Simulation summary

We ran r2SCAN on Ba3Sr3Be2O8 in R32 and found that its density is 5.29 g/cm³, its energy above competing phases is 29 meV/atom and its cohesive energy is 5.50 eV/atom.
We ran r2SCAN on NiCuC in P-3m1 and found that its density is 7.77 g/cm³, its energy above competing phases is 233 meV/atom, its cohesive energy is 5.15 eV/atom and its states at Fermi level is 0.38 per eV per atom.
When Ba3Ge2N4 in C2/m is calculated with r2SCAN, the density is 5.76 g/cm³ and the cohesive energy is 4.21 eV/atom.
We ran r2SCAN on Al28SiC20 in R-3 and found that its density is 2.94 g/cm³ and its cohesive energy is 5.44 eV/atom.
When In2Ta3HSe6 in P63/mcm is calculated with PBEsol, the density is 8.02 g/cm³, the energy above competing phases is 37 meV/atom and the states at Fermi level is 0.28 per eV per atom.
When GeSbSe2Br in R-3m is calculated with r2SCAN+rVV10, the density is 5.37 g/cm³, the energy above competing phases is 65 meV/atom and the cohesive energy is 3.08 eV/atom.
We ran r2SCAN on Ir15Ga16 in Fm-3m and found that its density is 15.21 g/cm³, its energy above competing phases is 4 meV/atom, its cohesive energy is 5.36 eV/atom and its states at Fermi level is 0.24 per eV per atom.
When Co2Ni5Ga4Sb4 in R-3m is calculated with r2SCAN+rVV10, the density is 8.71 g/cm³, the cohesive energy is 4.11 eV/atom and the states at Fermi level is 0.404 per eV per atom.
We ran r2SCAN+rVV10 on BaIn2Te4 in Cccm and found that its density is 5.45 g/cm³ and its cohesive energy is 3.44 eV/atom.
When Nb2Ag2Hg7Pb5S4 in P-3m1 is calculated with r2SCAN, the density is 10.25 g/cm³, the energy above competing phases is 33 meV/atom, the cohesive energy is 2.77 eV/atom and the states at Fermi level is 0.37 per eV per atom.
We ran r2SCAN on Ni5CuGe2 in I4/mmm and found that its density is 9.31 g/cm³, its energy above competing phases is 21 meV/atom, its cohesive energy is 4.56 eV/atom and its states at Fermi level is 0.43 per eV per atom.
We ran r2SCAN+U+rVV10 on Cu2Mg13O16 in C2/m and found that its density is 3.92 g/cm³ and its energy above competing phases is 64 meV/atom.
When ordered Ge0.25Si0.75 in P-3m1 is calculated with r2SCAN, the density is 3.14 g/cm³, the energy above competing phases is 23 meV/atom and the cohesive energy is 4.45 eV/atom.
When Y3TaS7 in P63mc is calculated with r2SCAN, the density is 4.51 g/cm³ and the cohesive energy is 5.63 eV/atom.
We ran r2SCAN+U on RbNdF4 in R-3m and found that its density is 4.60 g/cm³ and its energy above competing phases is 50 meV/atom.
We ran r2SCAN on TaNi in R-3m and found that its density is 14.26 g/cm³, its energy above competing phases is 28 meV/atom, its cohesive energy is 6.56 eV/atom and its states at Fermi level is 0.80 per eV per atom.